DFT results

cubic manganese disulfide (MnS2) (No. 227)
functional: DFT (r2SCAN)
EFG Vzz (Mn): -0.59 ×10²¹ V/m²
EFG asymmetry (Mn): 0.00
modulus of the manganese nuclear quadrupole coupling e²Qq/h: 4.73 MHz
position of the highest-frequency peak in the manganese NQR spectrum: 1.42 MHz
EFG Vzz (S): -2.28 ×10²¹ V/m²
EFG asymmetry (S): 0.00

tetragonal VRh8 (No. 139)
functional: DFT (r2SCAN)
EFG Vzz (V): -0.33 ×10²¹ V/m²
EFG asymmetry (V): 0.00
modulus of the vanadium nuclear quadrupole coupling e²Qq/h: 0.417 MHz
position of the highest-frequency peak in the vanadium NQR spectrum: 0.089 MHz

Ca2LaCu2Ge2 (R-3m)
functional: r²SCAN+rVV10
EFG Vzz (Ge): 0.71 ×10²¹ V/m²
EFG asymmetry (Ge): 0.00
modulus of the germanium nuclear quadrupole coupling e²Qq/h: 3.37 MHz
position of the highest-frequency peak in the germanium NQR spectrum: 0.562 MHz

Mg5Ag2 (C2/c)
functional: DFT (r2SCAN)
EFG Vzz (Ag): 2.36 ×10²¹ V/m²
EFG asymmetry (Ag): 0.18

monoclinic FrMnF4·2H2O (No. 15)
functional: r²SCAN+U
EFG Vzz (O): -13.7 ×10²¹ V/m²
EFG asymmetry (O): 0.73
modulus of the oxygen nuclear quadrupole coupling e²Qq/h: 8.48 MHz
position of the highest-frequency peak in the oxygen NQR spectrum: 2.34 MHz

tetragonal VNi12Cu3 (No. 123)
functional: DFT (r2SCAN)
EFG Vzz (V): -0.22 ×10²¹ V/m²
EFG asymmetry (V): 0.00
modulus of the vanadium nuclear quadrupole coupling e²Qq/h: 0.276 MHz
position of the highest-frequency peak in the vanadium NQR spectrum: 0.059 MHz

rhombohedral BaMg4In2 (No. 166)
functional: DFT (r2SCAN)
EFG Vzz (Ba): -1.98 ×10²¹ V/m²
EFG asymmetry (Ba): 0.00
modulus of the barium nuclear quadrupole coupling e²Qq/h: 11.3 MHz
position of the highest-frequency peak in the barium NQR spectrum: 5.66 MHz
EFG Vzz (In): 1.64 ×10²¹ V/m²
EFG asymmetry (In): 0.00

monoclinic La4Ru2In5 (No. 10)
functional: DFT (r2SCAN)
EFG Vzz (Ru): 10.2 ×10²¹ V/m²
EFG asymmetry (Ru): 0.91
modulus of the ruthenium nuclear quadrupole coupling e²Qq/h: 113 MHz
position of the highest-frequency peak in the ruthenium NQR spectrum: 30.4 MHz

tetragonal Na2HgSiS4 (No. 82)
functional: r²SCAN+rVV10
EFG Vzz (Si): 1.30 ×10²¹ V/m²
EFG asymmetry (Si): 0.00
EFG Vzz (S): 10.5 ×10²¹ V/m²
EFG asymmetry (S): 0.84
modulus of the sulfur nuclear quadrupole coupling e²Qq/h: 17.6 MHz
position of the highest-frequency peak in the sulfur NQR spectrum: 9.77 MHz

monoclinic HgNpO2(TeO3)2 (No. 12)
functional: r²SCAN+rVV10
EFG Vzz (Te): -46.3 ×10²¹ V/m²
EFG asymmetry (Te): 0.11

tetragonal Fe2Rh3Zn (No. 123)
functional: DFT (r2SCAN)
EFG Vzz (Fe): 1.30 ×10²¹ V/m²
EFG asymmetry (Fe): 0.00
EFG Vzz (Zn): -0.75 ×10²¹ V/m²
EFG asymmetry (Zn): 0.00
modulus of the zinc nuclear quadrupole coupling e²Qq/h: 2.21 MHz
position of the highest-frequency peak in the zinc NQR spectrum: 0.662 MHz

monoclinic ordered In0.5Al0.5I2 (No. 11)
functional: r²SCAN+rVV10
EFG Vzz (In): 2.40 ×10²¹ V/m²
EFG asymmetry (In): 0.86
modulus of the indium nuclear quadrupole coupling e²Qq/h: 44.8 MHz
position of the highest-frequency peak in the indium NQR spectrum: 7.00 MHz

Sr3TiTa4O15 (Pc)
functional: DFT (r2SCAN)
EFG Vzz (Ti): 3.64 ×10²¹ V/m²
EFG asymmetry (Ti): 0.06
modulus of the titanium nuclear quadrupole coupling e²Qq/h: 21.8 MHz
position of the highest-frequency peak in the titanium NQR spectrum: 4.66 MHz

Sc6Ni16Ge7 (Fm-3m)
functional: DFT (r2SCAN)
EFG Vzz (Sc): 2.05 ×10²¹ V/m²
EFG asymmetry (Sc): 0.00
modulus of the scandium nuclear quadrupole coupling e²Qq/h: 10.9 MHz
position of the highest-frequency peak in the scandium NQR spectrum: 2.33 MHz

trigonal YCdIO6 (No. 163)
functional: DFT (r2SCAN)
EFG Vzz (Y): 11.8 ×10²¹ V/m²
EFG asymmetry (Y): 0.00
EFG Vzz (Cd): 2.78 ×10²¹ V/m²
EFG asymmetry (Cd): 0.00
EFG Vzz (I): 1.48 ×10²¹ V/m²
EFG asymmetry (I): 0.00

tetragonal Y2Ni2Ir2P3 (No. 119)
functional: DFT (r2SCAN)
EFG Vzz (Y): -3.53 ×10²¹ V/m²
EFG asymmetry (Y): 0.79
EFG Vzz (Ni): -2.96 ×10²¹ V/m²
EFG asymmetry (Ni): 0.62
modulus of the nickel nuclear quadrupole coupling e²Qq/h: 11.6 MHz
position of the highest-frequency peak in the nickel NQR spectrum: 6.16 MHz

FeCoSb4 (P2/m)
functional: DFT (r2SCAN)
EFG Vzz (Fe): -5.86 ×10²¹ V/m²
EFG asymmetry (Fe): 0.71
EFG Vzz (Co): 8.80 ×10²¹ V/m²
EFG asymmetry (Co): 0.80
modulus of the cobalt nuclear quadrupole coupling e²Qq/h: 89.4 MHz
position of the highest-frequency peak in the cobalt NQR spectrum: 17.9 MHz

orthorhombic Sr3InAlSn2 (No. 44)
functional: DFT (r2SCAN)
EFG Vzz (In): -7.05 ×10²¹ V/m²
EFG asymmetry (In): 0.06
modulus of the indium nuclear quadrupole coupling e²Qq/h: 132 MHz
position of the highest-frequency peak in the indium NQR spectrum: 21.9 MHz
EFG Vzz (Al): -0.87 ×10²¹ V/m²
EFG asymmetry (Al): 0.30

triclinic C13H17NO3S3 (No. 2)
functional: r²SCAN+rVV10
EFG Vzz (N): -10.4 ×10²¹ V/m²
EFG asymmetry (N): 0.31
modulus of the nitrogen nuclear quadrupole coupling e²Qq/h: 5.13 MHz
position of the highest-frequency peak in the nitrogen NQR spectrum: 4.24 MHz

Ag2MgSiSe4 (I-42m)
functional: r²SCAN+rVV10
EFG Vzz (Si): 0.23 ×10²¹ V/m²
EFG asymmetry (Si): 0.00
EFG Vzz (Se): 26.2 ×10²¹ V/m²
EFG asymmetry (Se): 0.16

TlFe2SnO6 (P1)
functional: r²SCAN+U
EFG Vzz (Tl): 26.1 ×10²¹ V/m²
EFG asymmetry (Tl): 0.13
EFG Vzz (Sn): 3.65 ×10²¹ V/m²
EFG asymmetry (Sn): 0.47

CoSc2IrO8 (Cmmm)
functional: r²SCAN+U
EFG Vzz (Co): 5.36 ×10²¹ V/m²
EFG asymmetry (Co): 0.77
modulus of the cobalt nuclear quadrupole coupling e²Qq/h: 54.4 MHz
position of the highest-frequency peak in the cobalt NQR spectrum: 10.9 MHz
EFG Vzz (Sc): -1.87 ×10²¹ V/m²
EFG asymmetry (Sc): 0.47

Ir2PtZn6 (P6/mmm)
functional: DFT (r2SCAN)
EFG Vzz (Zn): 3.20 ×10²¹ V/m²
EFG asymmetry (Zn): 0.80
modulus of the zinc nuclear quadrupole coupling e²Qq/h: 9.43 MHz
position of the highest-frequency peak in the zinc NQR spectrum: 2.57 MHz

RhPd2Al2 (Cmmm)
functional: DFT (r2SCAN)
EFG Vzz (Rh): 1.99 ×10²¹ V/m²
EFG asymmetry (Rh): 0.41
EFG Vzz (Pd): 2.10 ×10²¹ V/m²
EFG asymmetry (Pd): 0.72
modulus of the palladium nuclear quadrupole coupling e²Qq/h: 33.5 MHz
position of the highest-frequency peak in the palladium NQR spectrum: 9.26 MHz

Li2SrGeS4 (I-42m)
functional: DFT (r2SCAN)
EFG Vzz (S): 14.0 ×10²¹ V/m²
EFG asymmetry (S): 0.09
modulus of the sulfur nuclear quadrupole coupling e²Qq/h: 23.5 MHz
position of the highest-frequency peak in the sulfur NQR spectrum: 11.8 MHz

tetragonal CaAg5In (No. 119)
functional: DFT (r2SCAN)
EFG Vzz (Ca): -0.39 ×10²¹ V/m²
EFG asymmetry (Ca): 0.00
modulus of the calcium nuclear quadrupole coupling e²Qq/h: 0.385 MHz
position of the highest-frequency peak in the calcium NQR spectrum: 0.082 MHz
EFG Vzz (In): -3.50 ×10²¹ V/m²
EFG asymmetry (In): 0.00

tetragonal ScRuAl (No. 107)
functional: DFT (r2SCAN)
EFG Vzz (Sc): -1.29 ×10²¹ V/m²
EFG asymmetry (Sc): 0.00
modulus of the scandium nuclear quadrupole coupling e²Qq/h: 6.84 MHz
position of the highest-frequency peak in the scandium NQR spectrum: 1.47 MHz
EFG Vzz (Ru): -3.72 ×10²¹ V/m²
EFG asymmetry (Ru): 0.00

hexagonal Nb3NiAl3Ge2 (No. 189)
functional: DFT (r2SCAN)
EFG Vzz (Ge): -4.09 ×10²¹ V/m²
EFG asymmetry (Ge): 0.00
modulus of the germanium nuclear quadrupole coupling e²Qq/h: 19.4 MHz
position of the highest-frequency peak in the germanium NQR spectrum: 3.23 MHz

tetragonal Li2EuGeS4 (No. 121)
functional: DFT (r2SCAN)
EFG Vzz (Li): 0.195 ×10²¹ V/m²
EFG asymmetry (Li): 0.00
modulus of the lithium nuclear quadrupole coupling e²Qq/h: 0.189 MHz
position of the highest-frequency peak in the lithium NQR spectrum: 0.094 MHz
EFG Vzz (Eu): -1.45 ×10²¹ V/m²
EFG asymmetry (Eu): 0.00

AgAlS2 (P3m1)
functional: DFT (r2SCAN)
EFG Vzz (Ag): -10.6 ×10²¹ V/m²
EFG asymmetry (Ag): 0.00
EFG Vzz (Al): 0.174 ×10²¹ V/m²
EFG asymmetry (Al): 0.00
modulus of the aluminum nuclear quadrupole coupling e²Qq/h: 0.616 MHz
position of the highest-frequency peak in the aluminum NQR spectrum: 0.185 MHz

monoclinic Zr2Au6Zn (No. 12)
functional: DFT (r2SCAN)
EFG Vzz (Zr): -3.52 ×10²¹ V/m²
EFG asymmetry (Zr): 0.47
modulus of the zirconium nuclear quadrupole coupling e²Qq/h: 15.0 MHz
position of the highest-frequency peak in the zirconium NQR spectrum: 4.32 MHz
EFG Vzz (Zn): 1.00 ×10²¹ V/m²
EFG asymmetry (Zn): 0.49

orthorhombic Y2Co2Ga (No. 65)
functional: DFT (r2SCAN)
EFG Vzz (Y): -3.07 ×10²¹ V/m²
EFG asymmetry (Y): 0.89
EFG Vzz (Co): -3.80 ×10²¹ V/m²
EFG asymmetry (Co): 0.79
modulus of the cobalt nuclear quadrupole coupling e²Qq/h: 38.6 MHz
position of the highest-frequency peak in the cobalt NQR spectrum: 7.71 MHz